r2SCAN+rVV10 gives Fm-3m SrSe(100) on I4/mcm RbN3(112), fit 2 a work of interfacial separation of 0.438 J/m2, a shortest distance across the interface of 2.59 Å and a dipole potential step across the interface of 1.30 eV. r2SCAN+rVV10 predicts that Pnma PbBr2(001) on F-43m GaAs(111)B has a work of interfacial separation of 0.258 J/m2, a shortest distance across the interface of 2.39 Å and a dipole potential step across the interface of -0.0405 eV. r2SCAN+rVV10 gives rutile-type RuO₂(110) grown on tetragonal NbRu(101), lattice match 2 a work of interfacial separation of 4.60 J/m2, a shortest distance across the interface of 1.99 Å and a work function difference (film minus the substrate) of 1.01 eV. r2SCAN+rVV10 gives monoclinic Pb₂O₃(10-1) grown on cubic ZnGa₂O₄(110) a work of interfacial separation of 1.63 J/m2, a shortest distance across the interface of 1.83 Å and a dipole potential step across the interface of -1.16 eV. r2SCAN+rVV10 predicts that TiO₂(100) (P4₂/mnm) grown on orthorhombic PbCl₂(101) has a work of interfacial separation of 0.477 J/m2, a shortest distance across the interface of 2.52 Å and a dipole potential step across the interface of 0.172 eV. r2SCAN+rVV10 gives P42/mnm TiO2(100) on P63/mmc MoTe2(0001) a work of interfacial separation of 0.306 J/m2, a shortest distance across the interface of 3.29 Å and a dipole potential step across the interface of 0.398 eV. r2SCAN+rVV10 predicts that cubic NaCl(100) grown on orthorhombic Cs₂S₃(010) has a work of interfacial separation of 0.247 J/m2, a shortest distance across the interface of 2.91 Å and a dipole potential step across the interface of 0.881 eV. r2SCAN+rVV10 gives tetragonal ZrH₂(101) grown on tetragonal SnF₄(001) (remark: this method failed a lab check: work of separation) a work of interfacial separation of 1.78 J/m2. r2SCAN+rVV10 gives B1 KF(100) grown on tetragonal KInTe₂(110) a work of interfacial separation of 0.218 J/m2, a shortest distance across the interface of 2.58 Å and a dipole potential step across the interface of -0.102 eV. r2SCAN+rVV10 predicts that β-MoTe₂(001) grown on cubic K₂Se(111) (remark: this method failed a lab check: work of separation) has a work of interfacial separation of 0.244 J/m2. r2SCAN+rVV10 gives cubic ZnTe(111)A grown on trigonal CaMg₂As₂(0001), lattice match 3 a work of interfacial separation of 0.957 J/m2, a shortest distance across the interface of 2.60 Å and a dipole potential step across the interface of 0.774 eV. r2SCAN+rVV10 gives hexagonal Sr(0001) grown on Cu3Au-type NbIr₃(111) a work of interfacial separation of 2.59 J/m2, a shortest distance across the interface of 2.85 Å and a work function difference (film minus the substrate) of -2.44 eV.